At the r²SCAN+rVV10 level, one He atom in AlN (amorphous) (at one cell's bottleneck, in a ring of 5 Al and 5 N atoms, centred 1.12 Å from the nearest atom of the undisturbed glass, closest contact He to N 2.02 Å, at the transition state) (remark: a learned potential made the glass; bonds of the glass change) shows a harmonic vibrational frequency of the guest's highest mode with the glass atoms frozen of 910 cm-1 and a rigid-host harmonic frequency ω of guest mode 2 (in descending order of frequency) of 260 cm-1. At the HSE06-D3(BJ)//r²SCAN+rVV10 level, the etch step (*Si)2(*SiF)Si• + XeF2(g) → (*Si)2(*SiF)SiF + XeF(g) (the dangling bond taking F from XeF2) on Si(100)-(2×1), with one F on each dimer atom (1.18 nm² cell) (remark: this method missed its lab check on barriers; no saddle was found; semilocal DFT tends to lower or remove radicals' barriers; the barrier from the intact adsorbed state is unknown) shows a maximum energy increase from any state to any later state along the reaction path, counting desorption of 0.16 eV. According to r²SCAN-D4//ωB97X-D3(BJ), the gas-phase ion-pair formation e⁻ + WMe6 → WMe5⁺ + CH3⁻ + e⁻ (remark: not checked against measurements) has a thermochemical reaction threshold ΔE(0 K) of 7.86 eV. At the transition-state theory on optB88-vdW//r²SCAN+rVV10 level, Mo(C6H6)2 adsorbed on a full inhibitor layer of bis(dimethylamino)dimethylsilane (bound by SiMe2(NMe2)2 + H* → SiC4H12N* + C2H7N; 1.8 per nm²) on amorphous Al2O3 surface with an OH density of 7.2 nm⁻² (1.11 nm² cell, gas at 10 Pa) (remark: not checked against measurements; a structure isn't fully relaxed; one patch of a glass that a learned potential made; the slab has a lower form; with estimated vibrations) shows a log₁₀ of the equilibrium fractional surface coverage of the undissociated molecule at 250 °C, reactions excluded of -5.6. At the PBE0-D3(BJ)//ωB97X-D3(BJ) level, the gas-phase dissociation Ru(CO)4(CNMe) → Ru(CO)3(CNMe) + CO (CNMe: methyl isocyanide) (remark: not checked against measurements) shows a BDE at 0 K of 1.45 eV. At the r²SCAN level, Ga- and Ta-codoped o-Hf0.5Zr0.5O2 (Pca2₁), Ga at 3.12% and Ta at 3.12% of the cation sublattice (stress-free, one quasi-random Hf15Zr15GaTaO64 cell, uniform polarization reversal with oxygen crossing the cation planes, through Pbcm) (remark: not checked against measurements) shows a transition-state energy for polarization switching, relative to the initial polar state of 158.8 meV per formula unit, an energy difference between the reversed and initial states at fixed dopant positions of -0.6 meV per formula unit and a half the switched polarization along c of 71.4 μC cm⁻². At the CCSD(T)//ωB97X-D3(BJ) level, the gas-phase EI fragmentation SiHFClBr + e⁻ → [SiFClBr]⁺ + H + 2e⁻ (remark: not checked against measurements) shows a thermochemical reaction threshold ΔE(0 K) of 11.98 eV. At the PBE0-D3(BJ)//ωB97X-D3(BJ) level, the gas-phase reaction HfCpCl3 + Si(CH3)(OSiH3)3 → Hf(CH3)CpCl2 + SiCl(OSiH3)3 (second reactant: a molecular model of a methyl; surface modeled: a low-k organosilicate) (remark: not checked against measurements) shows an enthalpy of reaction at 298 K of 103.4 kJ mol⁻¹. At the scalar-relativistic r²SCAN level, the isolated neutral Mg–Cs diatomic system (lowest electronic state found, spin-unrestricted) shows a ⟨S²⟩ at 1.1 Å of 1.09, a ⟨S²⟩ at 1.2 Å of 0.93, a ⟨S²⟩ at 1.3 Å of 0.86, a ⟨S²⟩ at 1.4 Å of 0.82, a ⟨S²⟩ at 1.5 Å of 0.81 and a ⟨S²⟩ at 1.6 Å of 0.80. At the r²SCAN level, Ni2Si [Pnma] shows a clamped-ion B under isotropic strain of 226 GPa. At the r²SCAN+rVV10 level, an O atom (in C6H17N2OZr; bonded to H and Zr; accepting an H bond from O) of the adsorbed product of the step O-Zr(NEtMe)3* + H2O → O-Zr(NEtMe)2(OH)* + HNEtMe (earlier: Zr(NEtMe)4 binds at O-H and loses NEtMe as HNEtMe) on α-cristobalite SiO2(101) with 4.9 single silanols per nm² (coverage 0.61 per nm²) (remark: the product may have lower forms) shows an oxygen–hydrogen bond length of 0.96 angstrom, an oxygen–zirconium bond length of 2.03 angstrom, a hydrogen-bond distance to the H of the donor O–H group of 1.65 angstrom and a vertical offset Δz from the highest non-H atom of the pre-adsorption surface of 1.4 angstrom. At the HSE06-D3(BJ)//r²SCAN+rVV10 level, the reaction CH3* + H* → CH4(g) (recombinative desorption) at two neighbouring top atoms (Ga-CH3 and Ga-H) on otherwise hydrogen-covered GaN (0001) face with a single Al atom incorporated at the closest equivalent outermost-layer site not directly bonded to the reaction center (H on three top atoms in four, 1.05 nm² cell) (remark: r2SCAN+rVV10 missed its lab check on barriers) shows a ΔE‡ of 2.62 eV and a barrier for the back reaction of the adsorbed products of 0.55 eV. At the binary-encounter-Bethe (BEB) theory on Hartree-Fock orbitals with an ωB97M-V threshold level, gaseous Rh(OMe) (name: methoxorhodium) (remark: not checked against measurements; Hartree-Fock's electronic state may differ from DFT's) shows a maximum total ionisation cross section by electron impact of 10.7 Å² and a position of the maximum in the electron ionisation cross-section of 80 eV. At the HSE06 ΔSCF level, an O atom (bonded to 4 In at 2.07 to 2.23 Å; 6.7 Å into the amorphous In2O3 from the interface) in a stack of non-crystalline HfO2 layer over a non-crystalline In2O3 underlayer (remark: atoms' shifts narrowly missed their lab check; one small model of the interface) shows a ΔBE(O 1s) vs. the amorphous In2O3 interior mean of 0.33 eV. At the HISS level, a vacant O site in monoclinic gallium oxide (on the O site with 4 Ga neighbours at a mean 2.01 Å, net spin 0 μB at charge +2 and 1 μB at charge +1, in a metastable form at charge +1) (remark: one charge is never the lowest (negative U); such values missed their lab check) shows a relaxation energy in charge state +2, from the equilibrium geometry of charge state +1 of 1.29 eV, a Huang–Rhys factor in charge state +2, starting from the geometry of charge state +1 of 37, an effective vibrational energy ħΩ of the charge +2 state along the +2/+1 configuration coordinate of 30 meV and an effective vibrational energy ħΩ of the charge +1 state along the +2/+1 configuration coordinate of 26 meV. At the scalar-relativistic r²SCAN level, the isolated neutral S–In diatomic system (lowest electronic state found, the interaction energy over the bare nuclei's repulsion) (remark: not checked against measurements) shows a screening function at an interatomic distance of 0.7 Å of 0.0316, a screening function at an interatomic distance of 0.8 Å of 0.0216, a screening function at an interatomic distance of 0.9 Å of 0.0148, a screening function at an interatomic distance of 1 Å of 0.0104, a screening function at an interatomic distance of 1.1 Å of 0.00742 and a screening function at an interatomic distance of 1.2 Å of 0.00531. At the PBE0-D3(BJ)/SMD//B3LYP-D4 level, aqueous acid attack by H3O⁺ on cluster-modeled SiCN (Si(NH2)3-NHSi(CH3)3) with hydrolytic Si-N bond rupture (3 further explicit waters, etchant at 1 mol/L, associative path) (remark: this method missed its lab check; the vibrations don't confirm a saddle) shows a ΔG(TS6, Si–N cleavage) vs. separated reactants at 25 °C of -41.2 kJ mol⁻¹. At the a collision-limit estimate on ωB97M-V//PBE0-D3(BJ) level, the gas-phase reaction TeMeBr → TeMe + Br (remark: not checked against measurements; spin-orbit coupling is treated only roughly) shows a log10(k∞,max/s⁻¹) at 200 °C of -6.5, a log10(k∞,max/s⁻¹) at 300 °C of -2.7 and a log10(k∞,max/s⁻¹) at 400 °C of 0.0. According to PBE0-D3(BJ)//ωB97X-D3(BJ), gaseous HfH(NMe2) (name: (dimethylamido)hydridohafnium) (remark: not checked against measurements; the spin-orbit correction may lower a closed shell slightly too much) has a first vertical ionization energy of 6.42 eV, an adiabatic ionization potential of 6.17 eV, an electron affinity (vertical) of 0.17 eV and an adiabatic electron affinity (EA_a) of 0.24 eV. According to r²SCAN-D4/SMD//B3LYP-D4 with 12 explicit outer waters, Cu(H2O)4+ + C2H8N2 = Cu(C2H8N2)(H2O)+ + 3 H2O (in water) (ligand, in any protonation state: ethylenediamine) (remark: the same calculation in ωB97M-V/SMD missed its lab check; the method's mean absolute error on like measurements is 1.9 log units; a structure keeps a stray imaginary mode) has a log10 of the association constant at 25 °C of 7.7. At the LDA level, polar orthorhombic HfO2 with Ti substituting for 6.25% of the cations ((001) film at 0% biaxial strain, one quasi-random Hf30Ti2O64 cell) (remark: not checked against measurements) shows an average clamped static dielectric constant of 22.8, an out-of-plane static dielectric constant at fixed strain of 22.4, an orientationally averaged ε∞ of 5.32, a static dielectric constant along the long a axis at fixed strain of 20.5, a static dielectric tensor component ε22 at constant strain of 25.6 and an εc at fixed strain (static, polar axis) of 22.4. According to r²SCAN ΔSCF on r²SCAN+rVV10 geometries, a Ta atom (in C10H31N5Ta, which has no bond to the surface; bonded to 5 N) of reacted Ta(NMe2)5 (turned into C10H31N5Ta (with H from the slab, with no bond to the surface)) on H-covered Ru(0001) (θ = 1 ML, fcc sites) (coverage 0.99 per nm²) (remark: not checked against measurements; other products may be lower; the hole is probably overscreened in this small cell; a charge-transfer final state, so the main line may lie higher; less sure for a transition metal in a compound) has a core-level Ta 4f7/2 binding-energy shift (relative to Ta bonded to 5 N in gaseous Ta(NMe2)5, after adding the adsorbate-free surface's work function) of 0.71 eV and a final-state (screening) part of the Ta 4f7/2 shift (relative to Ta bonded to 5 N in gaseous Ta(NMe2)5, after adding the adsorbate-free surface's work function) of -2.37 eV. According to transition-state theory on r²SCAN+rVV10 with PBEsol's prefactor, a single Hf adatom on Hf(0001) (remark: this method missed its lab check on barriers; the slab's magnetism may be an artefact; only a scale, as the barrier is under 3 kT) has an adatom hop rate per path along the easy diffusion direction at 100 °C of 8.2e+10 s⁻¹, an adatom hop rate per path along the easy diffusion direction at 250 °C of 1.7e+11 s⁻¹ and an adatom hop rate per path along the easy diffusion direction at 400 °C of 2.6e+11 s⁻¹. According to optB88-vdW//rev-vdW-DF2, the reaction 82/3 CuAl2(s) + [Cu(iPr-amd)]2(g) → 16/3 Al4C3(s) + 88/3 CuAl(s) + 4 AlN(s) + 17 H2(g) (iPr-amd: N,N'-diisopropylacetamidinate) (remark: this method missed its lab check, putting depositions too far uphill) has an electronic energy change of the reaction, ΔE of -18.00 eV, a reaction Gibbs energy at 200 °C with all gaseous species at partial pressures of 1 bar of -29.10 eV, a reaction Gibbs energy at 300 °C with all gaseous species at partial pressures of 1 bar of -30.56 eV and a reaction Gibbs energy at 400 °C with all gaseous species at partial pressures of 1 bar of -32.05 eV.